When the reaction C4H10O3P* + H2O → BuPO3H2 + OH* at a full inhibitor layer of butylphosphonic acid (bound by BuPO3H2 + OH* → PC4H10O3* + H2O; 4.5 per nm²) on hydroxylated (-111) surface of monoclinic ZrO2, with 4.5 bridging OH groups per nm² (A = 1.33 nm² per cell) is calculated with r2SCAN+rVV10 (remark: other bonds change too; the reference surface relaxed to a lower form), the d(O–Zr) of the new bond in the product is 2.28 Å. When the reaction B2H6(g) → BH3* + BH3(g) (dissociative adsorption; one BH3 stays on the Ge atom) at the two atoms of one dimer (bare Ge and bare Si) on H-terminated Ge(001)-(2×1) except at the reaction site (A = 2.56 nm² per surface cell) is calculated with r2SCAN+rVV10, the change in the pre-reaction adsorption energy on including ZPE is 0.02 eV and the change in the reaction energy on including ZPE, for separated reactants going to separated products is -0.19 eV. We ran ωB97M-V//ωB97X-D3(BJ) on the gas-phase dissociation HfF2⁺ → HfF⁺ + F (remark: not checked against measurements; spin-contaminated) and found that its reaction energy for dissociation at 0 K is 6.08 eV. When Y–O bond cleavage in the yttrium silicate cluster model Y(OH)2(H2O)–OSi(OH)3 by aqueous H2O2 with the reagent's O–O bond left intact (plus 3 explicit H2O, etchant conc. 1 M, route beginning with attachment of the incoming group to the metal) is calculated with PBE0-D3(BJ)/SMD//B3LYP-D4 (remark: this method missed its lab check; the change with temperature is unreliable; the metal has fewer neighbors than in many solids, so may react far more easily than its film; the metal may hold too few waters; ωB97M-V's barriers on metals are below measured ones; forms with a further bridge, which can be much lower, were left out), the log10(k_Eyring/s⁻¹) per bond at 80 °C with 1 mol/L etchant is 5.7. We ran r2SCAN + transition-state theory with r2SCAN vibrations on the Si vacancy defect on the Fe2P-type Pd2Si(11-21) surface terminated by both Pd and Si atoms (surface atoms displaced to the lowest-energy structure found in the as-cut cell) (remark: this method missed its lab check on pure metals' adatoms; the vibrations may not be converged with the k-points; a lower path may exist; may depend on the cell's size; the crystal distorts easily, so it may depend on the cell; may be far off, as the crystal is nearly unstable; an unusually large prefactor, for which the harmonic approximation is untested) and found that its base-10 logarithm of the defect diffusion coefficient (cm²/s) parallel to [11-2] at 300 °C is -19.0, its log10 surface mass diffusivity δD [cm³/s], stoichiometric crystal, [11-2] direction, 100 °C is -48.5, its log10 surface mass diffusivity δD [cm³/s], stoichiometric crystal, [11-2] direction, 300 °C is -34.2 and its log10 surface mass diffusivity δD [cm³/s], stoichiometric crystal, [11-2] direction, 400 °C is -30.1. When an adsorbate layer of Al(CH3) on RuAl(100) with Al termination (in-plane cell area 1.07 nm²) is calculated with optB88-vdW//rev-vdW-DF2 (remark: not checked against measurements), the average formation energy per adsorbed species at 0.9 per square nanometre, referred to solid aluminum and the gases CH4 and H2 is 1.00 eV, the average formation energy per adsorbed species at 4.7 per square nanometre, referred to solid aluminum and the gases CH4 and H2 is 0.17 eV, the average formation energy per adsorbed species at 6.5 per square nanometre, referred to solid aluminum and the gases CH4 and H2 is 0.17 eV, the average formation energy per adsorbed species at 8.4 per square nanometre, referred to solid aluminum and the gases CH4 and H2 is 0.31 eV and the average formation energy per adsorbed species at 9.3 per square nanometre, referred to solid aluminum and the gases CH4 and H2 is 0.41 eV. We ran PBEsol ΔSCF on r2SCAN geometries on Pb on Si's site in α-quartz SiO2 (P3221) (charge 0, atom: O with 1 Si at 1.62 Å and 1 Pb at 2.01 Å, 2.0 Å from the defect) (remark: such values missed their lab check) and found that its O 1s core-electron binding energy shift (ΔCEBE) relative to the pristine lattice is -0.89 eV. When Tl3Ca (Pm-3m) (r²SCAN geometry) is calculated with r2SCAN + spin-orbit coupling, the ρ₀λ product (constant mean free path approximation) is 15.9 ×10⁻¹⁶ Ω m². When the elementary step TiBr4* + SiCl3* → TiBr3* + SiBrCl3* on Si-terminated C54-TiSi2(111) is calculated with RPBE//rev-vdW-DF2 (remark: this method puts whole depositions too far uphill), the reaction energy with each species adsorbed separately is 0.19 eV. We ran PBEsol on r2SCAN+rVV10 geometries on Sc in place of Hf at the 180° domain wall on (100) in polar orthorhombic (Pca21) HfO2 (with the tetragonal pattern kept and the polar layers in register, charge -1, defect at (0, 0, 0) of the non-polar parent's cell, one defect per 51 Å² of wall, wall moving with oxygen staying in its cation tetrahedron) (remark: not checked against measurements; depends on the cell's width) and found that its activation energy for motion of an equal area of pristine domain wall is 0.321 eV. When the adsorbed-state dissociation Al(CH3CH(CH2)CH3)(CH2CHCH2)* → Al(CH2CHCH2)* + CH3CH(CH2)CH3* on CoAl(110) terminated by both Al and Co is calculated with harmonic transition-state theory on RPBE//rev-vdW-DF2, the log₁₀ of the forward rate constant kf (s⁻¹) at 200 °C is -3.1, the log₁₀ of the forward rate constant kf (s⁻¹) at 300 °C is -0.5, the log₁₀ of the forward rate constant kf (s⁻¹) at 400 °C is 1.3 and the log10 of the backward rate constant in site⁻¹ s⁻¹ at 300 °C and unit coverages is 3.8. We ran ωB97M-V/C-PCM//B3LYP-D4 on the aqueous reaction H3PO4 + H6O9Si3 (SMILES O[Si]1(O)O[Si](O)(O)O[Si](O)(O)O1) → Si(OH)2(OP(O)(OH)2)(OSi(OH)2(OSi(OH)3)) (undissociated molecules at 1 mol/L in pure water, no explicit solvent) (remark: checked against only a few measurements) and found that its reaction free energy at 25 °C is 2.2 kJ/mol. When C15 ZrMo2 (Fd-3m) is calculated with DFT-PBEsol (remark: not checked against measurements), the areal ballistic conductance for transport normal to the (001) plane is 0.655 ×10¹⁵ S/m², the areal ballistic conductance for transport normal to the (110) plane is 0.660 ×10¹⁵ S/m², the areal ballistic conductance for transport normal to the (111) plane is 0.640 ×10¹⁵ S/m² and the ⟨G/A⟩ in the ballistic limit, averaged over all plane normals is 0.657 ×10¹⁵ S/m². When the gas-phase reaction Ru(hfac)3 → Ru(hfac)2 + hfac (hfac: hexafluoroacetylacetonato) is calculated with ωB97M-V//PBE0-D3(BJ) (remark: not checked against measurements), the bond-breaking enthalpy at 298 K is 330.4 kJ/mol, the reaction free energy at 298 K and 1 bar is 260 kJ/mol, the reaction free energy at 500 K and 1 bar is 211 kJ/mol and the reaction free energy at 700 K and 1 bar is 162 kJ/mol. When an In atom (neighbours O at 2.11, 2.17, 2.20, 2.25 and 2.30 Å; H at 1.92 Å; nearest metal Ga at 3.11 Å; 1.92 Å from the defect) at an O vacancy holding one H (charge +1; as H on metal; the missing O was bonded to 3 In and 1 Ga; nearest metals In at 2.2 Å, Ga at 2.3 Å, In at 2.3 Å, In at 2.7 Å and Ga at 3.6 Å) in InGaZnO4 (amorphous) is calculated with DFT-r2SCAN (remark: not checked against measurements; a learned potential made the glass; without the cell's charged background, about 0.2 eV higher per unit of positive charge; with the core hole its sign may differ), the initial-state ΔBE(In 1s) vs. the In mean in the defect-free film is 0.09 eV and the In 1s BE shift (initial state only, same atom, defective minus pristine) is -0.01 eV. We ran r2SCAN+rVV10 on one Kr atom in fluorosilicate glass (SiOF) with 7% F (modelled as Si36F8O68) (at one cell's lowest site, centred 3.35 Å from the nearest atom of the undisturbed glass, closest contact Kr to F 3.39 Å, at rest) (remark: the glass is a bond-switching model) and found that its net charge on the Kr atom by Bader partitioning is 0.01 e, its displacement of the most displaced atom of the amorphous host is 0.12 Å and its energy cost of deforming the glass is 0.01 eV.